Relaxed structures from a DFT study of interstitial O near the interface of amorphous HfO2 on amorphous InGa3Zn2O8

They can include metastable forms and reference structures, such as a clean host or a free molecule. Learned potentials proposed many of the starting structures, and made any amorphous part.

A periodic cell (Ga30Hf40In10O161Zn20), relaxed in r2SCAN:
261
Lattice="11 0 0 0 11 0 0 0 25.96" pbc="T T T"
O 6.305 8.38 0.008
Ga 0.867 4.859 0.182
O 0.627 1.327 0.363
Ga 1.813 9.35 0.548
O 4.522 5.741 0.722
O 4.296 10.975 0.663
O 0.545 8.038 0.817
O 10.27 5.836 0.95
O 3.449 8.447 0.907
Zn 4.772 1.88 0.979
In 9.746 2.422 1.095
O 7.688 9.957 1.334
Zn 7.285 0.842 1.745
O 1.828 5.49 1.68
O 7.179 5.847 1.712
Zn 7.078 7.957 1.795
In 9.771 9.804 1.846
O 1.022 10.351 1.934
Ga 1.392 1.267 2.126
O 6.223 2.594 2.142
Zn 5.713 4.554 2.065
Ga 4.494 9.751 2.095
O 3.147 1.998 2.161
Ga 0.504 6.757 2.275
O 0.582 3.001 2.391
O 9.024 7.762 2.352
O 9.33 0.854 2.497
O 8.904 3.714 2.547
Ga 8.896 5.601 2.533
In 3.464 6.736 2.453
Zn 2.612 3.811 2.683
O 5.223 8.051 2.85
O 5.765 0.024 3.007
O 1.705 7.837 3.16
O 4.239 4.845 3.35
O 3.324 10.14 3.471
Zn 7.565 2.867 3.615
O 10.592 5.769 3.564
Zn 4.052 0.982 3.683
Ga 1.482 9.642 3.738
Ga 0.149 4.033 3.9
O 10.297 9.609 3.986
O 1.157 0.72 4.072
O 8.18 6.012 4.305
In 10.073 0.747 4.546
In 9.062 7.914 4.521
Ga 6.723 10.603 4.504
O 1.893 4.226 4.554
Ga 5.444 7.828 4.697
O 7.089 8.833 4.694
O 3.47 6.83 4.839
O 8.017 0.89 4.99
O 10.227 2.917 5.044
O 6.645 3.505 5.118
Ga 3.481 4.973 5.143
O 3.695 1.944 5.241
Ga 7.228 5.148 5.576
O 1.586 9.274 5.598
O 5.87 6.365 5.688
O 5.85 0.172 6.023
In 1.915 1.216 5.997
Ga 2.729 7.962 6.061
Zn 5.11 2.798 6.159
O 4.546 8.636 6.322
O 9.706 7.858 6.496
O 10.814 0.26 6.611
Ga 7.454 1.029 6.813
Ga 10.437 3.33 6.825
O 4.084 4.411 6.804
Zn 0.016 9.241 6.768
Ga 4.705 10.303 7.149
O 1.089 2.637 7.284
O 10.447 5.088 7.282
O 7.861 5.194 7.333
Zn 5.672 7.204 7.369
O 2.999 10.983 7.381
O 9.102 2.25 7.616
O 6.327 2.262 7.6
O 1.97 7.345 7.617
Ga 9.072 6.603 7.697
O 8.289 10.69 7.851
Zn 0.841 5.832 8.24
Ga 9.915 0.532 8.268
O 7.343 7.646 8.271
In 7.707 3.559 8.7
Ga 4.196 4.525 8.708
O 5.752 10.367 8.66
O 4.499 6.545 8.767
O 0.343 9.746 8.767
Ga 2.141 10.258 8.864
Zn 1.812 2.48 8.983
Ga 7.424 9.38 8.971
Zn 5.513 1.411 9.225
O 3.794 2.723 9.166
O 10.175 6.863 9.262
Ga 2.842 7.295 9.3
O 3.496 9.099 9.351
O 2.332 5.32 9.457
O 5.948 4.511 9.559
O 2.057 0.685 9.992
O 9.9 0.922 10.097
O 7.205 1.96 10.099
In 6.157 6.566 10.129
O 8.909 9.261 10.208
Ga 10.755 8.617 10.274
O 8.876 4.154 10.498
O 1.507 7.788 10.537
O 6.314 8.784 10.616
Ga 4.737 9.786 10.614
O 0.986 2.998 10.661
Ga 9.504 5.95 10.802
O 4.925 0.576 10.919
Zn 0.544 0.53 11.143
Ga 8.292 0.815 11.07
O 7.867 6.647 11.149
In 3.414 1.917 11.228
Ga 1.738 4.621 11.17
Zn 7.18 3.446 11.503
O 3.438 3.994 11.624
O 0.074 5.355 11.647
O 4.822 6.68 11.755
Ga 7.99 8.587 11.784
O 0.536 9.681 11.94
In 10.186 3.138 11.991
O 9.862 7.705 11.976
O 3.791 9.182 12.204
Ga 1.981 8.364 12.289
O 7.752 10.564 12.306
O 8.284 2.07 12.514
Ga 4.558 5.076 12.519
O 10.972 1.324 12.826
O 6.123 4.17 12.835
O 2.873 1.009 13.007
O 2.182 6.57 12.975
Zn 5.489 7.955 13.075
O 1.328 3.794 13.271
O 10.258 7.409 13.352
O 7.355 8.076 13.431
Zn 10.578 10.357 13.501
O 9.759 4.288 13.724
Hf 0.374 5.599 13.781
Zn 3.489 10.291 13.763
Hf 7.482 0.776 14.089
Hf 1.521 2.015 14.083
O 2.078 8.719 14.28
O 4.381 5.322 14.395
O 5.773 2.095 14.648
Zn 8.464 6.963 14.579
O 9.064 10.69 14.717
Hf 3.186 6.971 14.823
Hf 5.911 4.1 14.928
O 4.876 8.106 14.912
O 0.686 0.018 15.115
O 8.482 2.154 15.325
O 7.537 5.157 15.328
O 6.159 10.67 15.256
O 1.717 5.621 15.389
O 2.958 2.466 15.509
O 10.203 5.976 15.539
O 0.211 2.467 15.626
O 3.417 10.634 15.637
Hf 9.356 4.038 15.756
Hf 9.987 0.912 16.093
Hf 4.644 1.133 16.083
Hf 1.552 9.538 16.21
O 7.869 7.78 16.269
Hf 6.169 8.922 16.431
O 2.649 7.688 16.686
O -0.001 8.159 16.699
O 5.58 4.008 16.922
Hf 1.854 3.097 17.145
O 0.024 4.203 17.134
Hf 0.732 6.273 17.071
O 5.425 7.221 17.473
O 10.263 10.435 17.477
O 5.97 1.258 17.597
O 8.492 4.387 17.586
Hf 6.904 5.753 17.741
Hf 9.169 8.547 17.729
O 7.584 9.825 17.808
O 9.525 1.889 17.876
O 3.559 2.026 17.898
O 2.279 10.099 17.938
O 2.245 4.907 18.041
O 5.053 9.71 18.032
O 1.089 1.776 18.44
Hf 3.684 8.159 18.471
O 8.25 6.936 18.723
Hf 5.351 2.947 18.75
Hf 10.03 3.713 18.895
O 10.763 5.858 18.904
O 1.658 7.597 19.042
Hf 10.085 0.455 19.239
Hf 6.428 10.985 19.207
Hf 2.716 0.578 19.301
O 6.071 4.908 19.329
O 10.14 8.538 19.542
O 3.845 6.548 19.704
O 6.957 2.183 19.773
Hf 1.777 5.692 19.928
O 4.667 0.977 19.982
O 3.273 9.492 20.143
O 8.377 10.852 20.119
O 8.817 4.59 20.214
O 0.802 10.872 20.171
O 0.723 3.941 20.277
O 9.877 2.132 20.445
O 4.284 3.489 20.416
Hf 9.474 6.556 20.443
Hf 0.979 8.85 20.551
O 6.171 9.799 20.95
O 2.39 1.7 21.1
Hf 4.757 5.375 21.157
Hf 7.648 3.286 21.303
O 0.408 6.847 21.285
O 8.088 7.738 21.341
Hf 0.571 2.341 21.527
O 2.662 5.611 21.742
Hf 8.119 9.68 21.822
O 6.65 4.932 21.946
Hf 4.394 9.088 21.873
O 10.299 9.536 21.942
Hf 4.245 2.048 21.979
O 5.324 7.218 22.023
O 2.297 8.471 22.176
O 9.141 5.71 22.445
O 4.237 0.004 22.523
O 6.259 2.162 22.498
O 4.257 3.994 22.889
Hf 7.25 6.7 22.94
O 8.73 2.827 22.95
O 0.483 3.513 23.122
Hf 1.638 6.789 23.079
O 0.453 0.96 23.214
O 7.227 8.729 23.505
O 8.685 10.794 23.514
Hf 10.682 10.185 23.765
Hf 9.652 4.415 23.888
O 3.174 1.74 24.027
O 0.315 8.222 23.965
O 4.296 8.95 24.021
Hf 7.121 2.202 24.412
O 3.115 6.374 24.398
O 0.319 5.809 24.514
O 5.806 5.971 24.456
Hf 3.926 10.886 24.559
O 6.074 0.323 24.689
Hf 1.273 2.201 24.66
O 8.496 6.551 24.717
Hf 4.15 4.487 24.778
O 1.921 10.296 24.951
O 8.026 3.934 25.065
Hf 7.5 9.971 25.166
O 5.429 3.006 25.402
Hf 10.191 7.372 25.401
Hf 4.643 7.466 25.351
O 10.675 3.503 25.527
O 2.333 3.841 25.467
O 9.605 9.423 25.528
Zn 7.199 5.494 25.809
O 8.211 1.276 25.9

A periodic cell (Ga30Hf40In10O161Zn20), relaxed in r2SCAN:
261
Lattice="11 0 0 0 11 0 0 0 25.96" pbc="T T T"
O 6.305 8.377 0.009
Ga 0.862 4.857 0.186
O 0.625 1.325 0.359
Ga 1.812 9.343 0.546
O 4.519 5.738 0.721
O 4.286 10.973 0.66
O 0.562 8.016 0.803
O 3.45 8.446 0.909
Zn 4.766 1.878 0.981
O 10.264 5.829 0.952
In 9.741 2.421 1.094
O 7.681 9.958 1.338
Zn 7.279 0.845 1.741
O 1.827 5.484 1.683
O 7.177 5.847 1.712
Zn 7.075 7.956 1.799
In 9.766 9.809 1.847
O 1.016 10.344 1.927
Ga 1.389 1.264 2.123
O 6.22 2.59 2.141
Zn 5.717 4.551 2.075
Ga 4.49 9.749 2.095
O 3.144 1.995 2.162
Ga 0.502 6.752 2.274
O 9.03 7.764 2.341
O 0.579 2.999 2.388
O 9.328 0.855 2.493
O 8.894 3.707 2.545
Ga 8.893 5.592 2.532
In 3.462 6.733 2.459
Zn 2.615 3.808 2.686
O 5.22 8.048 2.853
O 5.757 0.023 3
O 1.701 7.834 3.159
O 4.241 4.844 3.353
O 3.319 10.139 3.469
Zn 7.565 2.853 3.623
O 10.589 5.765 3.563
Zn 4.048 0.98 3.686
Ga 1.477 9.638 3.736
Ga 0.155 4.032 3.901
O 10.296 9.61 3.983
O 1.157 0.715 4.065
O 8.172 6.014 4.297
In 10.074 0.749 4.543
In 9.065 7.912 4.512
Ga 6.723 10.6 4.49
O 1.897 4.228 4.554
Ga 5.449 7.824 4.7
O 7.093 8.833 4.682
O 3.47 6.826 4.841
O 8.014 0.895 4.976
O 10.232 2.914 5.039
O 6.634 3.509 5.111
Ga 3.485 4.97 5.15
O 3.692 1.942 5.244
Ga 7.228 5.147 5.573
O 1.585 9.268 5.595
O 5.876 6.369 5.699
O 5.848 0.169 6.006
In 1.917 1.193 5.998
Ga 2.734 7.961 6.066
Zn 5.108 2.794 6.166
O 4.553 8.628 6.32
O 9.706 7.861 6.484
O 10.819 0.261 6.601
Ga 7.451 1.014 6.803
Ga 10.456 3.329 6.819
O 4.095 4.415 6.813
Zn 0.015 9.243 6.768
Ga 4.716 10.294 7.142
O 1.103 2.627 7.28
O 10.472 5.089 7.256
O 7.877 5.186 7.324
Zn 5.666 7.198 7.385
O 3.007 10.962 7.375
O 6.337 2.253 7.594
O 9.116 2.254 7.608
O 1.994 7.347 7.631
Ga 9.086 6.593 7.678
O 8.304 10.686 7.835
Zn 0.856 5.838 8.231
Ga 9.919 0.543 8.26
O 7.345 7.64 8.281
O 5.775 10.363 8.637
In 7.718 3.547 8.691
Ga 4.22 4.527 8.722
O 4.517 6.538 8.804
O 0.355 9.752 8.756
Ga 2.16 10.245 8.872
Zn 1.857 2.476 8.967
Ga 7.422 9.382 8.967
Zn 5.53 1.37 9.219
O 3.834 2.717 9.162
O 10.191 6.862 9.224
Ga 2.851 7.29 9.326
O 3.514 9.089 9.364
O 2.345 5.304 9.452
O 5.985 4.511 9.57
O 2.099 0.691 9.973
O 9.9 0.948 10.088
O 7.208 1.945 10.093
In 6.211 6.562 10.142
O 8.901 9.299 10.206
Ga 10.759 8.649 10.267
O 8.869 4.164 10.491
O 1.5 7.772 10.549
O 6.321 8.781 10.641
O 1.004 2.966 10.652
Ga 4.713 9.742 10.685
Ga 9.556 5.946 10.767
O 4.948 0.539 10.928
Zn 0.568 0.6 11.113
Ga 8.296 0.798 11.065
O 7.947 6.7 11.138
In 3.455 1.9 11.225
Ga 1.768 4.586 11.158
Zn 7.147 3.43 11.491
O 3.472 3.979 11.601
O 0.101 5.308 11.62
O 4.93 6.657 11.795
Ga 8.016 8.6 11.785
O 9.987 7.689 11.916
O 0.532 9.767 11.869
In 10.17 3.138 11.959
O 3.776 9.127 12.234
O 7.759 10.552 12.317
Ga 1.835 8.279 12.35
O 8.272 2.061 12.507
Ga 4.532 5.08 12.548
O 10.973 1.358 12.827
O 6.094 4.13 12.844
O 2.88 1.01 13.003
O 2.324 6.481 12.971
O 10.862 7.6 13.075
Zn 5.559 7.934 13.108
O 1.378 3.804 13.276
O 7.462 8.042 13.457
Zn 10.584 10.39 13.458
O 9.789 4.298 13.695
Hf 0.412 5.6 13.749
Zn 3.463 10.269 13.731
Hf 7.482 0.767 14.089
Hf 1.531 2.022 14.072
O 2.07 8.667 14.293
O 4.386 5.282 14.435
O 5.762 2.056 14.663
Zn 8.391 6.884 14.669
O 9.074 10.697 14.706
Hf 3.216 6.948 14.833
Hf 5.908 4.057 14.932
O 4.918 8.069 14.926
O 0.684 0.007 15.105
O 8.486 2.162 15.312
O 7.534 5.119 15.291
O 6.171 10.647 15.268
O 1.696 5.636 15.387
O 10.156 6.027 15.446
O 2.963 2.448 15.517
O 0.226 2.465 15.628
O 3.415 10.596 15.612
Hf 9.359 4.042 15.728
Hf 9.992 0.913 16.084
Hf 4.63 1.099 16.09
Hf 1.553 9.53 16.199
O 7.828 7.742 16.332
Hf 6.15 8.923 16.464
O 2.642 7.682 16.695
O 10.979 8.168 16.709
O 5.593 4.016 16.939
Hf 1.845 3.103 17.137
O 0.011 4.241 17.092
Hf 0.727 6.295 17.07
O 5.397 7.223 17.51
O 10.224 10.447 17.482
O 5.956 1.256 17.602
O 8.495 4.422 17.558
Hf 6.887 5.762 17.77
Hf 9.154 8.55 17.756
O 7.563 9.82 17.831
O 9.519 1.913 17.862
O 3.545 2.026 17.902
O 2.262 10.118 17.927
O 2.229 4.915 18.037
O 5.025 9.724 18.035
O 1.071 1.801 18.44
Hf 3.665 8.159 18.483
Hf 5.337 2.948 18.752
O 8.229 6.942 18.758
Hf 10.023 3.734 18.876
O 10.749 5.866 18.894
O 1.641 7.604 19.04
Hf 10.069 0.481 19.235
Hf 6.417 10.994 19.222
Hf 2.7 0.585 19.302
O 6.056 4.912 19.349
O 10.129 8.537 19.552
O 3.823 6.55 19.721
O 6.944 2.183 19.773
Hf 1.767 5.699 19.932
O 4.652 0.977 19.988
O 3.25 9.5 20.146
O 8.371 10.862 20.127
O 8.8 4.591 20.195
O 0.782 10.881 20.161
O 0.707 3.953 20.273
O 9.857 2.154 20.442
O 4.269 3.49 20.418
Hf 9.466 6.552 20.451
Hf 0.966 8.859 20.559
O 6.164 9.8 20.957
O 2.374 1.707 21.101
Hf 4.745 5.371 21.169
Hf 7.647 3.287 21.303
O 0.403 6.849 21.285
O 8.091 7.741 21.354
Hf 0.555 2.353 21.525
O 2.646 5.603 21.749
Hf 8.117 9.682 21.829
Hf 4.381 9.087 21.876
O 10.3 9.541 21.945
Hf 4.234 2.049 21.981
O 6.644 4.93 21.952
O 5.319 7.218 22.026
O 2.288 8.47 22.179
O 9.133 5.697 22.434
O 4.224 0.004 22.522
O 6.251 2.161 22.494
O 4.252 3.996 22.892
Hf 7.245 6.698 22.942
O 8.719 2.829 22.955
O 0.472 3.52 23.122
Hf 1.63 6.785 23.084
O 0.444 0.964 23.211
O 7.229 8.727 23.513
O 8.684 10.793 23.52
Hf 10.682 10.186 23.771
Hf 9.639 4.42 23.898
O 3.166 1.74 24.025
O 0.299 8.217 23.962
O 4.293 8.95 24.021
Hf 7.112 2.199 24.411
O 3.111 6.377 24.399
O 0.312 5.808 24.518
O 5.803 5.971 24.457
Hf 3.918 10.886 24.559
O 6.066 0.32 24.685
Hf 1.265 2.205 24.657
O 8.5 6.526 24.71
Hf 4.145 4.488 24.785
O 1.912 10.288 24.944
O 8.018 3.924 25.078
Hf 7.496 9.974 25.171
O 5.42 3.002 25.401
Hf 10.185 7.371 25.406
Hf 4.641 7.466 25.354
O 10.669 3.501 25.527
O 2.328 3.842 25.466
O 9.604 9.421 25.536
Zn 7.191 5.488 25.811
O 8.204 1.267 25.895

A periodic cell (Ga30Hf40In10O161Zn20, charge +1, net moment 1 μB), relaxed in HSE06:
261
Lattice="11 0 0 0 11 0 0 0 25.96" pbc="T T T"
O 6.279 8.404 0.015
Ga 0.854 4.876 0.174
O 0.619 1.353 0.381
Ga 1.802 9.371 0.559
O 4.507 5.765 0.725
O 4.294 10.985 0.668
O 0.512 8.082 0.842
O 10.269 5.864 0.947
O 3.435 8.464 0.915
Zn 4.755 1.895 0.973
In 9.752 2.428 1.101
O 7.706 9.965 1.321
Zn 7.29 0.848 1.73
O 1.822 5.51 1.669
O 7.184 5.856 1.707
Zn 7.072 7.969 1.789
In 9.77 9.809 1.854
O 1.021 10.373 1.948
Zn 5.696 4.579 2.032
Ga 1.394 1.284 2.132
O 6.211 2.611 2.135
Ga 4.494 9.76 2.095
O 3.142 2.014 2.168
Ga 0.513 6.775 2.272
O 0.593 3.013 2.413
In 3.468 6.749 2.447
O 9.016 7.78 2.363
O 9.335 0.86 2.502
O 8.92 3.735 2.533
Ga 8.905 5.622 2.522
Zn 2.6 3.831 2.687
O 5.221 8.062 2.858
O 5.779 0.028 3.003
O 1.723 7.843 3.164
O 4.235 4.852 3.343
O 3.33 10.163 3.468
Zn 7.535 2.944 3.57
O 10.601 5.785 3.554
Zn 4.067 1.002 3.669
Ga 1.497 9.655 3.729
Ga 0.156 4.056 3.903
O 10.3 9.614 3.999
O 1.16 0.731 4.091
O 8.2 6.016 4.307
In 10.078 0.76 4.534
In 9.055 7.923 4.512
Ga 6.732 10.588 4.487
O 1.895 4.27 4.58
Ga 5.465 7.802 4.701
O 7.093 8.824 4.691
O 3.532 6.838 4.822
O 8.043 0.821 5.032
O 10.249 2.923 5.042
O 6.684 3.517 5.132
Ga 3.509 4.978 5.135
O 3.722 1.97 5.233
Ga 7.268 5.157 5.59
O 1.612 9.277 5.587
O 5.923 6.379 5.734
O 5.843 0.146 6.008
In 1.949 1.25 5.976
Ga 2.776 7.983 6.015
Zn 5.141 2.816 6.157
O 4.574 8.624 6.336
O 9.712 7.858 6.485
O 10.816 0.287 6.616
Zn 0.006 9.28 6.69
Ga 7.417 0.954 6.809
Ga 10.464 3.309 6.815
O 4.114 4.431 6.817
Ga 4.721 10.285 7.152
O 1.13 2.65 7.28
O 10.517 5.077 7.261
O 7.949 5.168 7.333
O 3.03 0.012 7.368
Zn 5.69 7.193 7.42
O 6.346 2.227 7.6
O 9.138 2.271 7.636
O 2.09 7.28 7.561
Ga 9.174 6.557 7.666
O 8.3 10.671 7.875
Zn 1.084 5.687 7.967
Ga 9.898 0.578 8.239
O 7.372 7.593 8.359
In 7.719 3.519 8.682
Ga 4.267 4.538 8.73
O 0.408 9.703 8.694
O 5.783 10.334 8.653
Ga 2.172 10.284 8.834
O 4.583 6.542 8.869
Zn 1.862 2.461 8.984
Ga 7.454 9.351 8.979
Zn 5.516 1.382 9.242
O 3.847 2.735 9.217
O 10.194 6.862 9.266
Ga 2.899 7.283 9.269
O 3.496 9.104 9.331
O 2.402 5.26 9.367
O 6.046 4.535 9.576
O 2.045 0.684 9.997
O 9.891 0.873 10.075
O 7.2 1.95 10.103
Ga 10.801 8.587 10.099
In 6.355 6.542 10.206
O 8.947 9.215 10.28
O 8.879 4.11 10.487
O 1.538 7.683 10.493
O 0.907 3.03 10.595
O 6.321 8.765 10.628
Ga 4.709 9.743 10.63
Ga 9.578 5.815 10.703
O 4.89 0.531 10.915
Ga 1.721 4.625 11.032
Zn 0.517 0.392 11.111
Ga 8.302 0.833 11.068
In 3.411 1.896 11.265
O 8.148 6.761 11.287
Zn 7.183 3.423 11.524
O 0.124 5.391 11.641
O 3.35 3.975 11.65
O 4.969 6.592 11.766
Ga 7.88 8.713 11.802
O 0.406 9.513 11.793
In 10.231 3.046 12.025
O 3.756 9.087 12.184
Ga 1.902 8.245 12.273
O 7.706 10.597 12.293
O 8.3 2.057 12.516
Ga 4.512 5.033 12.527
O 10.947 1.173 12.79
O 6.032 4.044 12.834
O 2.845 0.928 12.987
O 2.234 6.472 12.988
O 10.717 7.404 13.144
Zn 5.429 7.917 13.099
O 1.246 3.596 13.299
O 7.303 8.103 13.425
Zn 10.448 10.272 13.49
O 9.743 4.251 13.68
Zn 3.444 10.194 13.75
Hf 0.446 5.405 13.805
O 9.931 8.189 13.808
Hf 7.397 0.8 14.115
Hf 1.473 1.82 14.14
O 2.019 8.655 14.251
O 4.381 5.308 14.4
Zn 8.274 6.93 14.646
O 5.688 2.067 14.703
Hf 3.158 6.936 14.846
O 8.929 10.717 14.761
Hf 5.879 4.068 14.946
O 4.83 8.081 14.927
O 0.575 10.955 15.107
O 7.524 5.125 15.224
O 8.391 2.175 15.33
O 6.068 10.652 15.257
O 1.737 5.534 15.417
O 2.885 2.39 15.525
O 10.223 5.919 15.463
O 0.132 2.422 15.621
O 3.304 10.603 15.611
Hf 9.309 4.029 15.739
Hf 9.89 0.899 16.111
Hf 4.573 1.068 16.117
Hf 1.493 9.499 16.22
O 7.781 7.719 16.346
Hf 6.106 8.924 16.473
O 2.577 7.672 16.686
O 10.926 8.12 16.725
O 5.577 4.06 16.943
O 10.975 4.181 17.125
Hf 0.679 6.234 17.063
Hf 1.802 3.079 17.151
O 5.359 7.244 17.517
O 10.181 10.427 17.491
O 5.926 1.272 17.603
O 8.455 4.439 17.552
Hf 6.85 5.775 17.8
Hf 9.118 8.537 17.77
O 7.511 9.806 17.819
O 9.467 1.898 17.881
O 3.516 2.025 17.905
O 2.207 10.088 17.935
O 2.184 4.894 18.048
O 4.965 9.754 17.994
O 1.043 1.76 18.438
Hf 3.617 8.164 18.489
Hf 5.309 2.951 18.758
O 8.198 6.946 18.779
Hf 9.985 3.723 18.898
O 10.721 5.854 18.899
O 1.618 7.6 19.059
Hf 6.389 0.004 19.218
Hf 10.058 0.471 19.245
Hf 2.676 0.568 19.313
O 6.03 4.91 19.366
O 10.101 8.528 19.559
O 3.79 6.543 19.711
O 6.909 2.19 19.784
Hf 1.736 5.696 19.934
O 4.629 0.982 19.981
O 3.245 9.504 20.137
O 8.347 10.855 20.11
O 8.772 4.591 20.209
O 0.768 10.871 20.177
O 0.673 3.943 20.275
O 9.856 2.137 20.441
O 4.255 3.491 20.427
Hf 9.441 6.552 20.464
Hf 0.933 8.851 20.565
O 6.143 9.806 20.941
O 2.358 1.702 21.095
Hf 4.711 5.382 21.175
Hf 7.591 3.31 21.316
O 0.378 6.848 21.294
O 8.074 7.746 21.366
Hf 0.542 2.344 21.529
O 2.62 5.609 21.748
Hf 8.091 9.687 21.822
Hf 4.368 9.1 21.879
O 10.275 9.538 21.947
Hf 4.214 2.055 21.985
O 6.606 4.953 21.962
O 5.288 7.23 22.021
O 2.276 8.473 22.162
O 4.22 0.015 22.53
O 6.224 2.184 22.513
O 9.098 5.705 22.45
O 8.694 2.839 22.942
O 4.222 4.004 22.891
Hf 7.216 6.717 22.947
O 0.457 3.51 23.127
Hf 1.621 6.802 23.083
O 0.429 0.971 23.226
O 7.177 8.754 23.494
O 8.667 10.79 23.512
Hf 10.661 10.193 23.765
Hf 9.641 4.411 23.879
O 3.153 1.748 24.029
O 0.319 8.241 23.977
O 4.267 8.966 24.022
Hf 7.098 2.228 24.422
O 3.098 6.389 24.404
O 0.297 5.822 24.509
O 5.782 5.995 24.464
Hf 3.917 10.901 24.565
O 6.071 0.344 24.704
Hf 1.257 2.213 24.667
O 8.478 6.615 24.714
Hf 4.128 4.51 24.773
O 8.008 3.968 25.041
O 1.918 10.323 24.972
Hf 7.489 9.975 25.157
O 5.407 3.035 25.407
Hf 10.185 7.389 25.402
Hf 4.622 7.488 25.353
O 10.66 3.519 25.535
O 2.315 3.856 25.461
O 9.596 9.436 25.518
Zn 7.206 5.531 25.797
O 8.205 1.326 25.909
